Calculated properties

## KTlAg2Br6 [#146]
r²SCAN+rVV10 results
m*_DOS (electrons): 0.49 m0
conduction-band effective DOS at 300 K: 8.7e+18 cm^-3
energy separation to the next conduction band: 2.46 eV
effective mass (holes): 1.6 m0
valence band DOS mass: 4.7 m0
valence band effective density of states Nv at 300 K: 2.6e+20 cm^-3

## C8H6O4S2W [P-1]
r²SCAN+rVV10 results
m*_DOS (electrons): 4.9 m0
conduction-band effective DOS at 300 K: 2.7e+20 cm^-3
energy separation to the next conduction band: 0.04 eV
effective mass (holes): 5.1 m0
valence band DOS mass: 4.6 m0
valence band effective density of states Nv at 300 K: 2.5e+20 cm^-3

## Ra2VCl6 [P21/c]
r²SCAN+U+rVV10 results
m*_DOS (electrons): 0.85 m0
conduction-band effective DOS at 300 K: 2e+19 cm^-3
gap to the next-higher conduction band in the same spin channel: 0.00 eV
effective mass (holes): 5.4 m0
valence band DOS mass: 5.7 m0
valence band effective density of states Nv at 300 K: 3.4e+20 cm^-3

## K3Ho2TmSe6 [#12]
r²SCAN+rVV10 results
m*_DOS (electrons): 1.3 m0
conduction-band effective DOS at 300 K: 3.9e+19 cm^-3
energy separation to the next conduction band: 0.40 eV
effective mass (holes): 0.68 m0
valence band DOS mass: 1.3 m0
valence band effective density of states Nv at 300 K: 3.9e+19 cm^-3

## Li4CrTi3S8 [#8]
r2SCAN meta-GGA results
m*_DOS (electrons): 1.7 m0
conduction-band effective DOS at 300 K: 5.8e+19 cm^-3
gap to the next-higher conduction band in the same spin channel: 0.11 eV
effective mass (holes): 2.2 m0
valence band DOS mass: 3.2 m0
valence band effective density of states Nv at 300 K: 1.4e+20 cm^-3

## Na9GdSi4S12 [#5]
r2SCAN meta-GGA results
m*_DOS (electrons): 25 m0
conduction-band effective DOS at 300 K: 3.1e+21 cm^-3
gap to the next-higher conduction band in the same spin channel: 0.01 eV
spin splitting between the conduction band edges: 0.47 eV
effective mass (holes): 4.2 m0
valence band DOS mass: 5.2 m0

## Tl2NiBr5 [#107]
r²SCAN+U+rVV10 results
m*_DOS (electrons): 1.7 m0
conduction-band effective DOS at 300 K: 5.5e+19 cm^-3
gap to the next-higher conduction band in the same spin channel: 2.91 eV
spin splitting between the conduction band edges: 1.47 eV
effective mass (holes): 0.43 m0
valence band DOS mass: 1.5 m0

## C22H22N6O4 [#2]
r²SCAN+rVV10 results
m*_DOS (electrons): 7.3 m0
conduction-band effective DOS at 300 K: 5e+20 cm^-3
energy separation to the next conduction band: 0.01 eV
effective mass (holes): 17 m0
valence band DOS mass: 12 m0
valence band effective density of states Nv at 300 K: 1.1e+21 cm^-3

## Sr6BiAl(BO3)6 [#148]
r2SCAN meta-GGA results
m*_DOS (electrons): 12 m0
conduction-band effective DOS at 300 K: 1.1e+21 cm^-3
energy separation to the next conduction band: 0.00 eV
effective mass (holes): 4.0 m0
valence band DOS mass: 7.4 m0
valence band effective density of states Nv at 300 K: 5e+20 cm^-3

## K2Er2NpSe6 [C2/m]
r²SCAN+rVV10 results
m*_DOS (electrons): 7.1 m0
conduction-band effective DOS at 300 K: 4.7e+20 cm^-3
gap to the next-higher conduction band in the same spin channel: 0.00 eV
effective mass (holes): 5.1 m0
valence band DOS mass: 8.2 m0
valence band effective density of states Nv at 300 K: 5.9e+20 cm^-3

## K2FeMo2O8·2H2O [P-1]
r²SCAN+U results
m*_DOS (electrons): 9.0 m0
conduction-band effective DOS at 300 K: 6.8e+20 cm^-3
gap to the next-higher conduction band in the same spin channel: 0.00 eV
spin splitting between the conduction band edges: 0.00 eV
valence band DOS mass: 18 m0
valence band effective density of states Nv at 300 K: 2e+21 cm^-3

## cuspidine-type Sr4Si2O7F2
r2SCAN meta-GGA results
m*_DOS (electrons): 0.51 m0
conduction-band effective DOS at 300 K: 9.2e+18 cm^-3
energy separation to the next conduction band: 0.96 eV
effective mass (holes): 23 m0
valence band DOS mass: 13 m0
valence band effective density of states Nv at 300 K: 1.1e+21 cm^-3